First-principles data

Calculations on an O atom (bonded to 1 In and 2 Ga; to 2 In and 2 Ga without the defect; 2.63 Å from the defect) at an O vacancy (charge +2; the missing O was bonded to 3 In; nearest metals In at 2.3 Å, In at 2.6 Å, In at 2.7 Å, Ga at 2.8 Å and Ga at 3.1 Å) in amorphous InGaZnO4 cooled from the melt at 3 K/ps with r²SCAN (remark: such values missed their lab check; a learned potential made the glass) yield a quadrupole coupling C_Q of ¹⁷O of 4.11 MHz and a field-gradient asymmetry η of 0.49.